Computed values

Compound & Symmetry & Method & Result & experimental value \\
\hline
Tl$_3$AsTe$_3$ & P1 & r²SCAN+rVV10 & ρ 7.50 g cm⁻³; formation energy ΔE$_{cp}$ relative to the most competing phases 42 meV/atom; cohesive energy 2.71 eV/atom & - \\
Lu$_3$ScPb$_2$Po$_2$ & R3m & r2SCAN & ρ 9.85 g cm⁻³; formation energy ΔE$_{cp}$ relative to the most competing phases 37 meV/atom; cohesive energy 4.19 eV/atom; DOS at the Fermi level 0.13 per eV per atom & - \\
Ca$_3$B$_2$N$_4$ & R-3 & r2SCAN & ρ 2.60 g cm⁻³; formation energy ΔE$_{cp}$ relative to the most competing phases 23 meV/atom; cohesive energy 5.54 eV/atom & Ca3B2N4 (β, cubic, Im-3m): density 2.511 g/cm³ (calculated from X-ray cell) \\
Zr$_2$I$_3$Cl & Cm & r2SCAN & ρ 5.16 g cm⁻³; formation energy ΔE$_{cp}$ relative to the most competing phases 36 meV/atom; cohesive energy 3.98 eV/atom & - \\